hexagonal Ni3Sn, (0001) surface plane, 4.2 Å film by LDA => near-Fermi-level density of states (DOS, window half-width ≈ 0.2 eV) 1.387 states/eV per atom